Simulation summary

We ran HISS on Pb<sub>4</sub>SSe<sub>2</sub>Te (space group No. 12) (remark: doubtful) and found that its electron effective mass m* is 0.15 m_e.
We ran PET-MAD-S 1.6 (machine-learned potential) on HgMg<sub>2</sub>ZnSeTe<sub>3</sub> (space group No. 38) (remark: without LO-TO splitting) and found that its highest Γ-point phonon frequency is 281 cm-1.
When Ga<sub>2</sub>SeTe<sub>2</sub> (space group No. 44) (+3% isotropic strain within the (001) plane) is calculated with DFT-PBEsol (remark: without LO-TO splitting), the highest Γ-point phonon frequency is 253 cm-1.
When SrPdF6 (space group Fm-3m) (+1% biaxial strain in the (001) plane) is calculated with DFT-r2SCAN, the theoretical smallest valence-to-conduction band gap at the same k-point is 2.657 eV.